Computed values

DFT (r2SCAN) gives Ca1 Ge1 Na5 Sb1 [P6̄m2] a net moment of 0.00 μB/atom.
DFT (r2SCAN) predicts that Ca1 O5 Zn4 [Cm] has a net moment of 0.00 μB/atom.
DFT (r2SCAN) gives L12 LuAl3 [Pm-3m] a net moment of 0.00 μB/atom.
DFT-PBEsol predicts that O6 Po1 Th2 [Imm2] has a net moment of 0.00 μB/atom.
DFT (r2SCAN) gives thallium perrhenate [I4̄2m] a net moment of 0.00 μB/atom.
DFT (r2SCAN) predicts that Ca3 Ga5 Zn6 [Imm2] has a net moment of 0.00 μB/atom.
DFT (r2SCAN) predicts that Mg2 Sc1 Y1 [Fm3̄m] has a net moment of 0.00 μB/atom.
r2SCAN+rVV10 predicts that Bi7 Na8 Pd1 Sb2 [P4/mmm] has a net moment of 0.00 μB/atom.
DFT (r2SCAN) predicts that barium pyroarsenate [C2] has a net moment of 0.00 μB/atom.
r2SCAN+rVV10 gives Ge2 I1 La2 [P6₃/mmc] a net moment of 0.00 μB/atom.
r2SCAN+D4 gives GaSeCl [P21/m] a net moment of 0.00 μB/atom.
DFT (r2SCAN) predicts that Li2AuZn [F-43m] has a net moment of 0.00 μB/atom.
r2SCAN+rVV10 predicts that ZrO(C4O4) [P4/m] has a net moment of 0.00 μB/atom.
PBE0 predicts that sellaite (magnesium fluoride) has a net moment of 0.00 μB/atom.
r2SCAN+rVV10 gives Hg1 P2 Rb2 Zn1 [P6̄m2] a net moment of 0.00 μB/atom.
rev-vdW-DF2 gives Br1 Cd1 I1 [P3m1] a net moment of 0.00 μB/atom.